First-principles data

[PET-MAD (a learned potential, unrelaxed)] As substituting for Si in plane 4 (site 1, 4 Si neighbors) at the a-Ti0.50Si0.50/Si interface, wide sample 9: bulk-to-site segregation energy = 0.00209 eV